Simulation summary

## ZrTe2Se in P21/m
r²SCAN+rVV10 results
−Re(ε)/Im(ε) at a wavelength of 1550 nm: 0.00
power reflection coefficient at 1550 nm: 38 %
ΔR between polarizations at 1550 nm: 20 points